Simulation summary

Within HSE06@PBE, the (11-20) surface of LiNbS3 (R3c) (9.5 Å film) is found to have a calculated minimum direct energy gap of 2.345 eV.
cubic perovskite calcium stannate was studied in PW91, where its polycrystalline longitudinal sound velocity equals 7.155 km s⁻¹, its polycrystalline transverse sound velocity equals 4.048 km s⁻¹ and its Debye temperature from elastic constants equals 565.9 K. Experiment gives CaSnO3 (orthorhombic, Pnma) a longitudinal speed of sound of 6.97 km/s (polycrystal) and a transverse speed of sound of 4.02 km/s (polycrystal).
Within PET-OMAD-S (machine-learned potential), rhombohedral W3Ta (R-3m) is found to have a min. optical phonon freq. at Γ (imag. as negative) of 134.7 cm-1.
Within LDA, Zn substituting for Ga (site 5 of 5) in Ga5As4Sb (Cm) (1 in 15) is found to have a calculated gap between the highest occupied and lowest unoccupied levels of 0.000 eV.
Niobium-site tantalum (site 1 of 3) in trigonal WNb3Hf2N6 (P3m1) (16.7% Ta substitution) was studied in r2SCAN, where its electronic density of states near the Fermi level (within about 0.4 eV) equals 0.290 states/eV per atom.
The (001) surface of rock-salt AgCl (Fm-3m) (21.8 Å film) was studied in r2SCAN+rVV10 (remark: doubtful: it includes the strain energy of another functional's geometry), where its E_surf equals 0.38 J m-2.
Within HSE06@PBE, the (010) surface of In2GaAlN4 (Cm) (8.4 Å film) is found to have an E_vac − E_CBM of 4.32 eV.
Within rSCAN, NaLiSi4N6 (Cm) (remark: doubtful: it includes the strain energy of another functional's geometry) is found to have a ΔE_f of -1.22 eV/atom.
monoclinic Al2Sc3N5 (C2/m) was studied in SevenNet-0 (machine-learned potential), where its Hill-averaged shear modulus G_H equals 119.0 GPa and its aggregate Young's modulus Y (VRH) equals 307.6 GPa.
Within r2SCAN, a rhombohedral MgPbSe2(11-20) slab (R-3m) (8.1 Å thick film) is found to have an E_surf of 0.37 J m-2.
Within HSE03, a trigonal Hg2SSe(11-20) slab (P3m1) (8.7 Å thick film) is found to have a calculated minimum direct energy gap of 1.437 eV.
Within r2SCAN, the (010) surface of FeB-type LaSi (Pnma) (4.0 Å film) (remark: doubtful: it includes the strain energy of another functional's geometry) is found to have an E_surf of 0.89 J m-2.
Within PBE, an alpha-tungsten(111) slab (5.5 Å thick film) is found to have an electronic density of states near the Fermi level (within about 0.2 eV) of 0.818 states/eV per atom.
a trigonal Al2Ru(10-10) slab (P-3m1) (4.9 Å thick film) was studied in r2SCAN, where its work function Φ equals 4.47 eV.
Within PBEsol, a neutral hafnium vacancy defect in cubic InHf3N4 (Pm-3m) (cell size N_atoms = 32) is found to have an electronic density of states near the Fermi level (within about 0.4 eV) of 0.190 states/eV per atom.
Within vdW-DF-cx, a neutral magnesium self-interstitial in trigonal ZnMgSSe (P3m1) (48 atoms per supercell, pure elements as reference) (remark: doubtful: it includes the strain energy of another functional's geometry) is found to have an energy of formation of 1.37 eV.
Within PBE, a rhombohedral Cu5Ni2(11-20) slab (R-3m) (6.3 Å thick film) is found to have a work function Φ of 4.48 eV.
Within PBEsol, a neutral silicon vacancy defect (next to 1 Ge and 3 Si) in rhombohedral GeSi3 (R3m) (28-atom supercell, Ge-rich conditions) is found to have an energy of formation of 3.52 eV.
Within PBE+D3(BJ), In2PSb (R3m) is found to have an electronic density of states near the Fermi level (within about 0.4 eV) of 0.081 states/eV per atom.
a trigonal Al3NiPd(11-20) slab (P3m1) (8.1 Å thick film) was studied in PBE, where its electronic density of states near the Fermi level (within about 0.2 eV) equals 0.384 states/eV per atom.
Within PBEsol, a FeB-type titanium monoboride(001) slab (6.8 Å thick film) is found to have an average nearest-neighbor distance ⟨d_NN⟩ of 2.001 angstrom, a vertical distance between the film's topmost and bottommost nuclei of 5.659 angstrom and a closest atom–atom distance of 1.723 angstrom.
a monoclinic AlGa3N2P2(010) slab (Cm) (3.5 Å thick film) was studied in LDA (remark: doubtful: it includes the strain energy of another functional's geometry), where its E_surf equals 0.80 J m-2.
Within PBE, the (101) surface of InTe (I4/mcm) (5.4 Å film) is found to have an E_vac − E_CBM of 4.06 eV.
Within PBEsol, carbon-site oxygen (site 2 of 2) in rhombohedral Hf4C3N (R-3m) (1 out of 12) is found to have an electronic density of states near the Fermi level (within about 0.4 eV) of 0.199 states/eV per atom.